Crystal	Space group	Functional	Drude plasma energy ħΩ_p [eV]	RMS Fermi velocity [×10⁵ m/s]	Electrical resistivity times electron MFP [×10⁻¹⁶ Ω m²]	min. plasma freq. [eV]	Largest intraband plasma frequency [eV]	ρ0λ along the best axis [×10⁻¹⁶ Ω m²]
tetragonal Ga2Rh4MnMg	P4/mmm	r2SCAN meta-GGA	3.98	4.58	15.1	3.72	4.10	14.3